First-principles data

Compound, Space group, System, Functional, Remark, Result
monoclinic Nb4Mo8Ir3Rh, #8, -, r²SCAN, -, DOS near EF (about ±0.4 eV) 0.984 states/eV per atom; formation energy referenced to the Ama2 phases of NbMo2Ir and NbMo2Rh -0.719 meV per atom
(1 1 0) monoclinic Co3PtNi2 surface, #12, 9.7 Å thick layer, N12, -, net spin moment 1.12 μB per atom
rhombohedral palladium monotelluride (PdTe), #166, "point defect As_Te, 1 in every 14 substituted", LDA, doubtful: it includes the strain energy of another functional's geometry, substitution energy E_sub 0.48 eV
Cr4Al13Si4, I-4m2, "Sn substituting for Si, 1 in 8", GGA-PBEsol, -, substitution energy E_sub 1.43 eV
hexagonal Zr2V3Ru, #194, -, HSEsol, -, DOS near EF (about ±0.4 eV) 0.691 states/eV per atom
tetragonal WMn2Si, #123, "point defect Al_Si, 1 in every 8 substituted", LDA, doubtful: it includes the strain energy of another functional's geometry, substitution energy E_sub 0.36 eV
TiSiC2, P63mc, "In substituting for Si, 1 in 8", PET-MAD-S 1.6 (machine-learned potential), -, substitution energy E_sub 2.97 eV
trigonal V2AlF9, #164, "point defect Ti_V, 1 in every 6 substituted", WC, -, total magnetization of the cell 11 μB; maximum local spin moment 1.968 μB
Y4Ga2O, I4/mmm, -, r²SCAN+D3(BJ), -, DOS near EF (about ±0.2 eV) 0.342 states/eV per atom
Fe3As, Pm-3n, "neutral Fe vacancy, 32-atom cell", PBEsol+DMFT, -, maximum long-time d-shell magnetic moment in the paramagnetic phase 2.059 μB; max. d-shell μ_inst 2.473 μB
Zr3Ir2NiZnAl2, Amm2, -, GGA-PBEsol, -, DOS near EF (about ±0.2 eV) 0.599 states/eV per atom; Voigt–Reuss–Hill shear modulus 65.35 GPa; Young's modulus (Voigt–Reuss–Hill average) 173.3 GPa; VRH Poisson's ratio 0.326; aggregate compressional wave velocity VP 5.185 km s⁻¹; polycrystalline shear wave velocity 2.633 km s⁻¹
(1 0 0) tetragonal ordered GaP0.2As0.8 surface, #119, 6.0 Å thick layer, WC, doubtful: it includes the strain energy of another functional's geometry, E_surf 0.76 J m⁻²
YSc2In2N5, I4/mmm, -, GGA-PBEsol, without LO-TO splitting, highest-frequency Γ mode without LO–TO splitting 604 1/cm
rhombohedral Ca2BiSbO6, #146, "point defect Hf_Bi, 1 in every 4 substituted", r²SCAN+rVV10, -, calculated widest band gap in the vicinity of the Fermi level 2.563 eV; calculated gap between the highest occupied and lowest unoccupied levels 0.000 eV
YScInN3, P4/nmm, "(100) surface, 8.3 Å film", HSE, -, ionisation energy 3.90 eV
TaNi14Zn, P4/mmm, "neutral O interstitial, 32-atom cell, from the pure elements", GGA-PBEsol, -, energy of formation -0.02 eV